formula; symmetry; system; functional; remark; result
triclinic C₁₄H₂₈N₂O₁₂Zn; P-1; electrons; r2SCAN with spin–orbit coupling; The electrons are so heavy that they may hop rather than move in bands, which the calculation assumes; "Seebeck coefficient at 900 K (doping 1e+18 per cm³) -711 μV/K; Seebeck coefficient at 900 K (doping 1e+19 per cm³) -513 μV/K; Seebeck coefficient at 900 K (doping 1e+20 per cm³) -313 μV/K; Seebeck coefficient at 900 K (doping 1e+21 per cm³) -93 μV/K"
monoclinic Cs₂KMn(CN)₆; P2₁/c; -; r2SCAN and HSE06; -; highest polar longitudinal frequency 2163 cm-1
InAlN2; Pmc21; -; r2SCAN; -; "compliances at 0 K (S11) 4.23 1/TPa; compliances at 0 K (S22) 4.29 1/TPa; compliances at 0 K (S33) 3.65 1/TPa; compliances at 0 K (S12) -1.38 1/TPa; compliances at 0 K (S13) -0.75 1/TPa; compliances at 0 K (S23) -0.98 1/TPa"
orthorhombic K₃MoO(SH)S₃; Pmn2₁; -; r2SCAN+rVV10; -; "highest phonon frequency 2630 cm-1; mean phonon frequency 294 cm-1; Debye temperature of the mean phonon frequency 564 K; widest phonon gap 1732 cm-1; zero point energy 54.7 meV/atom; isochoric specific heat at 298 K 0.598 J/(g K)"
monoclinic ZnSn₂F₆; P2₁/c; temp. 300 K; r2SCAN; -; "lattice thermal conductivity (a) 1.2 W/(m K); lattice thermal conductivity (b) 0.69 W/(m K); lattice thermal conductivity (c) 0.71 W/(m K)"
tetragonal copper tungsten selenide; P-42m; -; r2SCAN+rVV10 and r2SCAN; -; mean longitudinal polar phonon 23 meV
ilmenite NaBiO3; R-3; holes; r2SCAN with spin–orbit coupling; "The undoped crystal's own electrons and holes change the coefficient by 10 μV/K or more up to 10¹⁸ per cm³ at 900 K, and the second set's often at heavier doping and lower temperature too. Those values hang on the gap, and on giving electrons and holes the same relaxation time. r2SCAN usually makes a gap too narrow. HSE06 gives these bands a gap of 2.66 eV; The holes are so heavy that they may hop rather than move in bands, which the calculation assumes"; "highest power factor over relaxation time (300 K) 12 ×10¹⁰ W/(m K² s); highest power factor over relaxation time (600 K) 11 ×10¹⁰ W/(m K² s); highest power factor over relaxation time (900 K) 11 ×10¹⁰ W/(m K² s)"
tetragonal Sr₅Cu₂O₈; I4/mmm; -; r2SCAN; -; "electron Frohlich coupling 2.51; electron polaron binding 118 meV; electron polaron mass 1.3 m_e; hole Frohlich coupling 3.41; hole polaron binding 163 meV; hole polaron mass 3.6 m_e"
monoclinic IrSb₂; P2₁/c; temp. 600 K; r2SCAN; -; "cubic forces at classical thermal displacements percent of harmonic 18; four phonon percent of heat carrying phonons scattering 6; tunnelling percent of conductivity 1"
Ba2HfZrO6; Fm-3m; -; r2SCAN; -; "highest phonon frequency 808 cm-1; mean phonon frequency 280 cm-1; Debye temperature of the mean phonon frequency 537 K; widest phonon gap 125 cm-1; zero point energy 52.1 meV/atom; isochoric specific heat at 298 K 0.325 J/(g K)"
orthorhombic Cd₄OS₃; Pmn2₁; -; r2SCAN; -; "vibrational free energy (50 K) 35 meV/atom; vibrational free energy (100 K) 29 meV/atom; vibrational free energy (200 K) 9 meV/atom; vibrational free energy (298 K) -22 meV/atom; vibrational free energy (600 K) -159 meV/atom; vibrational free energy (1000 K) -400 meV/atom"
monoclinic barium disulfide; C2/c; -; r2SCAN+rVV10; -; "rms displacement at 298 K (Ba, a) 0.120 Å; rms displacement at 298 K (Ba, b) 0.122 Å; rms displacement at 298 K (Ba, c) 0.116 Å; rms displacement at 298 K (S, a) 0.119 Å; rms displacement at 298 K (S, b) 0.132 Å; rms displacement at 298 K (S, c) 0.130 Å"
orthorhombic Al₂GeO₅; Cmcm; temp. 300 K; r2SCAN; -; "lattice thermal conductivity 10 W/(m K); isotopically pure lattice thermal conductivity 10 W/(m K); lattice thermal conductivity in 100 nm grains 6.0 W/(m K); lattice thermal diffusivity 3.6 mm²/s; isochoric heat capacity 2.81 MJ/(m³ K); heat capacity weighted anharmonic linewidth percent of frequency 3.3"
hexagonal Tb₃FeGaS₇; P6₃; -; r2SCAN; -; "mean on site force constant (Tb) 116 N/m; mean on site force constant (Fe) 70 N/m; mean on site force constant (Ga) 200 N/m; mean on site force constant (S) 123 N/m"
BaIn2P2; P63/mmc; at 300 K; r2SCAN+rVV10; -; "lattice thermal conductivity within one 100 nm grain (a) 4.7 W/(m K); lattice thermal conductivity within one 100 nm grain (b) 4.7 W/(m K); lattice thermal conductivity within one 100 nm grain (c) 2.6 W/(m K)"
orthorhombic CsCeCuS₃; Cmcm; electrons; r2SCAN with spin–orbit coupling; "The undoped crystal's own electrons and holes change the coefficient by 10 μV/K or more up to 10¹⁹ per cm³ at 600 K and up to 10²⁰ at 900 K, and the second set's often at heavier doping and lower temperature too. Those values, of which some even have their sign reversed, hang on the gap, and on giving electrons and holes the same relaxation time. r2SCAN usually makes a gap too narrow. HSE06 gives these bands a gap of 1.69 eV; The electrons are so heavy that they may hop rather than move in bands, which the calculation assumes"; "Seebeck coefficient at 300 K (doping 1e+18 per cm³) -808 μV/K; Seebeck coefficient at 300 K (doping 1e+19 per cm³) -609 μV/K; Seebeck coefficient at 300 K (doping 1e+20 per cm³) -411 μV/K; Seebeck coefficient at 300 K (doping 1e+21 per cm³) -208 μV/K"